Computed values

| compound | functional | remark | result |
|---|---|---|---|
| H_i in a-In-Ga-Zn-O (In:Ga:Zn = 2:1:3) | HISS | a learned potential made the glass; not checked against measurements; only 10 of 28 sites gave a value; in r2SCAN it would probably ionise first at some sites; a larger cell would probably lower r2SCAN's barrier at most sites | σ_sites of the minimum single-hop barrier for H moving from a metal to a hydroxyl, q = -1 0.36 eV |
| interstitial H in amorphous In-Ga-Zn oxide (In:Ga:Zn = 2:1:2) | r2SCAN | a learned potential made the glass; not checked against measurements | site-to-site spread (SD) of the lowest single-hop O–O proton transfer barrier, q = +1 0.25 eV |
| hydrogen-occupied oxygen vacancy (one H) in amorphous In₂O₃ | HSE06 | a learned potential made the glass; not checked against measurements; in r2SCAN it would probably ionise first at some sites | σ_sites of the minimum single-hop barrier for H moving from a metal to a hydroxyl, q = +1 0.28 eV |
| H_i in a-In-Ga-Zn-O (In:Ga:Zn = 1:2:1) | HSE06 (relaxed in HSE06) | a learned potential made the glass; not checked against measurements; in r2SCAN it would probably ionise first at some sites | σ(Ea,min) over sites for a single metal-to-metal H hop, q = -1 0.44 eV |
| H_i in a-In-Ga-Zn-O (In:Ga:Zn = 2:3:1) | HISS | a learned potential made the glass; not checked against measurements | site-to-site spread (SD) of the lowest single-hop O–O proton transfer barrier, q = +1 0.32 eV |
| an O vacancy holding two H in amorphous In-Zn oxide (In:Zn = 1:3) | HSE06 | a learned potential made the glass; not checked against measurements; in r2SCAN it would probably ionise first at some sites; a larger cell would probably lower r2SCAN's barrier at most sites | standard deviation across sites of the lowest single-step barrier for H₂ formation from two metal-bound H atoms in charge state 0 0.41 eV |
| vacant O site in amorphous In–Zn oxide (In:Zn = 1:5) | DD-PBE0 | a learned potential made the glass; not checked against measurements; only 5 of 24 sites gave a value; in r2SCAN it would probably ionise first at most sites; a larger cell would probably lower r2SCAN's barrier at most sites | site-to-site standard deviation of the minimum single-hop vacancy migration barrier, q = 0 0.57 eV |
| hydrogen interstitial in melt-quenched amorphous InGaZnO₄ (3 K/ps) | DD-PBE0 | a learned potential made the glass; not checked against measurements; only 11 of 32 sites gave a value; in r2SCAN it would probably ionise first at some sites; a larger cell would probably lower r2SCAN's barrier at most sites | σ_sites of the minimum single-hop barrier for H moving from a metal to a hydroxyl, q = -1 0.48 eV |
| one H atom captured in an O vacancy in a-InGaZnO_x (In:Ga:Zn = 4:2:3) | HSE06 | a learned potential made the glass; not checked against measurements; in r2SCAN it would probably ionise first at some sites | σ_sites of the minimum single-hop barrier for H moving from a metal to a hydroxyl, q = +1 0.22 eV; σ(Ea,min) over sites for a single metal-to-metal H hop, q = +1 0.57 eV |
| O vacancy binding two H atoms in amorphous In-Ga-Zn-O (In:Ga:Zn = 3:1:2) | DD-PBE0 | a learned potential made the glass; not checked against measurements; in r2SCAN it would probably ionise first at some sites; a larger cell would probably lower r2SCAN's barrier at some sites | SD across sites of the lowest single-hop Ea (2 M–H → M–H + OH, charge state 0) 0.26 eV |
| vacant O site in amorphous In–Zn oxide (In:Zn = 1:1) | DD-PBE0 | a learned potential made the glass; not checked against measurements; only 8 of 28 sites gave a value; in r2SCAN it would probably ionise first at most sites; a larger cell would probably lower r2SCAN's barrier at most sites | site-to-site standard deviation of the minimum single-hop vacancy migration barrier, q = 0 0.46 eV |
| amorphous indium gallium oxide (In:Ga = 3:1 in atomic ratio) with interstitial hydrogen | HISS | a learned potential made the glass; not checked against measurements; in r2SCAN it would probably ionise first at some sites | σ(Ea,min) over sites for a single metal-to-metal H hop, q = -1 0.41 eV |
| vacant O site in amorphous Ga–Zn oxide (Ga:Zn = 2:1) | DD-PBE0 | a learned potential made the glass; not checked against measurements | site-to-site standard deviation of the minimum single-hop vacancy migration barrier, q = +2 0.54 eV |
| H_i in a-In-Ga-Zn-O (In:Ga:Zn = 1:3:2) | r2SCAN | a learned potential made the glass; not checked against measurements | site-to-site spread (SD) of the lowest single-hop O–O proton transfer barrier, q = +1 0.23 eV |
| amorphous indium zinc oxide (In:Zn = 2:1 in atomic ratio) with interstitial hydrogen | HISS | a learned potential made the glass; not checked against measurements; in r2SCAN it would probably ionise first at some sites; a larger cell would probably lower r2SCAN's barrier at some sites | σ(Ea,min) over sites for a single metal-to-metal H hop, q = -1 0.50 eV |
| amorphous gallium zinc oxide (Ga:Zn = 1:2 in atomic ratio) with interstitial hydrogen | HSE06 (relaxed in HSE06) | a learned potential made the glass; not checked against measurements; in r2SCAN it would probably ionise first at some sites; a larger cell would probably lower r2SCAN's barrier at some sites | σ_sites of the minimum single-hop barrier for H moving from a metal to a hydroxyl, q = -1 0.37 eV |
| amorphous indium zinc oxide (In:Zn = 5:1 in atomic ratio) with interstitial hydrogen | HSE06 | a learned potential made the glass; not checked against measurements; in r2SCAN it would probably ionise first at some sites; a larger cell would probably lower r2SCAN's barrier at some sites | σ(Ea,min) over sites for a single metal-to-metal H hop, q = -1 0.38 eV |
| an O vacancy in amorphous In-Ga-Zn oxide (In:Ga:Zn = 3:2:1) | DD-PBE0 | a learned potential made the glass; not checked against measurements | site-to-site standard deviation of the minimum single-hop vacancy migration barrier, q = +2 0.38 eV |
| an O vacancy in amorphous In-Ga-Zn oxide (In:Ga:Zn = 2:1:1) | DD-PBE0 | a learned potential made the glass; not checked against measurements; in r2SCAN it would probably ionise first at most sites; a larger cell would probably lower r2SCAN's barrier at most sites | site-to-site standard deviation of the minimum single-hop vacancy migration barrier, q = 0 0.71 eV |
| O vacancy binding two H atoms in amorphous In-Ga-Zn-O (In:Ga:Zn = 1:1:4) | HSE06 | a learned potential made the glass; not checked against measurements; a larger cell would probably lower r2SCAN's barrier at some sites | standard deviation across sites of the lowest single-step barrier for H₂ formation from two metal-bound H atoms in charge state 0 0.31 eV |
| O vacancy that has trapped two H in amorphous In–Zn oxide of composition In:Zn = 1:2 | HSE06 (relaxed in HSE06) | a learned potential made the glass; not checked against measurements | σ(Ea,min) over sites for a single metal-to-metal H hop, q = 0 0.32 eV |
| interstitial H in amorphous In-Ga-Zn oxide (In:Ga:Zn = 3:1:1) | HSE06 | a learned potential made the glass; not checked against measurements | site-to-site spread (SD) of the lowest single-hop O–O proton transfer barrier, q = +1 0.23 eV |
| vacant O site in amorphous Ga–Zn oxide (Ga:Zn = 5:1) | DD-PBE0 | a learned potential made the glass; not checked against measurements | site-to-site standard deviation of the minimum single-hop vacancy migration barrier, q = +2 0.46 eV |
| vacant O site in amorphous In–Ga oxide (In:Ga = 2:1) | HSE06 | a learned potential made the glass; not checked against measurements | site-to-site standard deviation of the minimum single-hop vacancy migration barrier, q = +2 0.36 eV |
| V_O in amorphous In-Ga-Zn-O (In:Ga:Zn = 1:3:6 at. ratio) | r2SCAN | a learned potential made the glass; not checked against measurements | site-to-site standard deviation of the minimum single-hop vacancy migration barrier, q = +2 0.26 eV |
| one H atom captured in an O vacancy in a-InGaZnO_x (In:Ga:Zn = 1:4:1) | HSE06 (relaxed in HSE06) | a learned potential made the glass; not checked against measurements | σ_sites of the minimum single-hop barrier for H moving from a metal to a hydroxyl, q = +1 0.16 eV; σ(Ea,min) over sites for a single metal-to-metal H hop, q = +1 0.75 eV |
| interstitial H in amorphous Ga-Zn oxide (Ga:Zn = 1:5) | HISS | a learned potential made the glass; not checked against measurements | site-to-site spread (SD) of the lowest single-hop O–O proton transfer barrier, q = +1 0.29 eV; σ(Ea,min) over sites for a single metal-to-metal H hop, q = -1 0.38 eV |
| one H atom captured in an O vacancy in a-InGaZnO_x (In:Ga:Zn = 10:1:1) | HSE06 | a learned potential made the glass; not checked against measurements; in r2SCAN it would probably ionise first at some sites | σ_sites of the minimum single-hop barrier for H moving from a metal to a hydroxyl, q = +1 0.30 eV; σ(Ea,min) over sites for a single metal-to-metal H hop, q = +1 0.48 eV |
| V_O in amorphous In-Ga-Zn-O (In:Ga:Zn = 5:1:3 at. ratio) | HSE06 | a learned potential made the glass; not checked against measurements | site-to-site standard deviation of the minimum single-hop vacancy migration barrier, q = +2 0.36 eV |
| vacant O site in amorphous Ga–Zn oxide (Ga:Zn = 1:1) | HISS | a learned potential made the glass; not checked against measurements; in r2SCAN it would probably ionise first at most sites; a larger cell would probably lower r2SCAN's barrier at some sites | site-to-site standard deviation of the minimum single-hop vacancy migration barrier, q = 0 0.63 eV |
| O vacancy that has trapped two H in amorphous In–Ga oxide of composition In:Ga = 1:5 | HSE06 | a learned potential made the glass; not checked against measurements | σ(Ea,min) over sites for a single metal-to-metal H hop, q = 0 0.38 eV; SD across sites of the lowest single-hop Ea (2 M–H → M–H + OH, charge state 0) 0.37 eV; standard deviation across sites of the lowest single-step barrier for H₂ formation from two metal-bound H atoms in charge state 0 0.29 eV |
| an O vacancy holding one H in amorphous In-Sn-Zn oxide (In:Sn:Zn = 3:1:2) | HISS | a learned potential made the glass; not checked against measurements; in r2SCAN it would probably ionise first at some sites | σ_sites of the minimum single-hop barrier for H moving from a metal to a hydroxyl, q = +1 0.62 eV; σ(Ea,min) over sites for a single metal-to-metal H hop, q = +1 0.80 eV |